DFT results

Formula  System  Theory  Wiberg bond index (WBI) between Te and F  WBI(Te–O_oxo)
[TeO2F4]²⁻ dianion in the aqueous phase  octahedral, spin multiplicity 1  ωB97M-V/SMD//B3LYP-D4 with no outer waters  0.40  0.98